Computed values

| compound | case | method | remark | 0 K thermochemical threshold energy [eV] |
|---|---|---|---|---|
| gas-phase dissociative ionization e⁻ + Ta(NtBu)(OH)2 → Ta(NtBu)(OH) + OH⁺ + 2 e⁻ | - | ωB97M-V//ωB97X-D3(BJ) | not checked against measurements; spin-contaminated | 18.44 |
| gas-phase ion-pair formation e⁻ + IrH(chd) → IrH⁻ + chd⁺ + e⁻ | chd: 1,3-cyclohexadiene | B2GP-PLYP-D3(BJ)//ωB97X-D3(BJ) | not checked against measurements; spin-contaminated | 10.19 |
| gas-phase dissociative ionization e⁻ + ZrMe(OMe) → ZrMe + OCH3⁺ (rearranged) + 2 e⁻ | - | ωB97M-V//ωB97X-D3(BJ) | not checked against measurements; a ground state's spin is unsure | 12.05 |
| gas-phase ion-pair formation e⁻ + BMe(NEtMe) → BMe⁺ + NEtMe⁻ + e⁻ | - | r2SCAN-D4//ωB97X-D3(BJ) | not checked against measurements | 12.15 |